Computed values

formula, space group, system, functional, result
Fe5Ni3, Cmmm, -, GGA-PBEsol, mean density of states in a window of roughly ±0.4 eV centred on EF 1.170 states/eV per atom; spin polarisation in the vicinity of the Fermi level -11.26 %; maximum site-projected spin moment 2.448 μ_B
IrCuAl2, Cmme, "Pb substituting for Ir, 25% Pb", LAK, mean density of states in a window of roughly ±0.4 eV centred on EF 0.285 states/eV per atom
MgY4Rh5, P4/mmm, "Ti substituting for Y (14-fold site), 1 in 16", GGA-PBEsol, mean density of states in a window of roughly ±0.4 eV centred on EF 0.445 states/eV per atom
CuPS, Pnma, "Te substituting for P, 1 in 8", LDA, mean density of states in a window of roughly ±0.4 eV centred on EF 0.168 states/eV per atom
Au5Ag2In6Sb2, P1, "Ge substituting for In (site 4 of 6), 1 in 12", v2-sregTM, mean density of states in a window of roughly ±0.4 eV centred on EF 0.329 states/eV per atom
Mg₅Rh₂Pt, No. 55, "neutral Rh_Pt, 32 atoms per supercell", rev-vdW-DF2, mean density of states in a window of roughly ±0.4 eV centred on EF 0.385 states/eV per atom
In5NP3Sb, Cm, -, r²SCAN, mean density of states in a window of roughly ±0.4 eV centred on EF 0.077 states/eV per atom
CaMn₄Al₈, No. 139, "neutral V_Mn, 26 atoms per supercell", HISS, mean density of states in a window of roughly ±0.4 eV centred on EF 0.316 states/eV per atom; spin polarisation in the vicinity of the Fermi level -27.32 %; net spin magnetic moment per cell 22.39 μ_B; maximum site-projected spin moment 3.614 μ_B
ZrNbAlC, No. 164, "Sn_Al, 1/8 substitution", rev-vdW-DF2, mean density of states in a window of roughly ±0.4 eV centred on EF 0.378 states/eV per atom
HfZr4NbN6, P3m1, "H substituting for N (site 6 of 6), 1 in 18", r²SCAN, mean density of states in a window of roughly ±0.4 eV centred on EF 0.301 states/eV per atom
YRh₃Sn₂, No. 183, -, r²SCAN+SOC, mean density of states in a window of roughly ±0.4 eV centred on EF 0.315 states/eV per atom
Sr₂Ag₄SbAs₃, No. 21, "P_As (8-fold site), 1/9 substitution", r²SCAN, mean density of states in a window of roughly ±0.4 eV centred on EF 0.240 states/eV per atom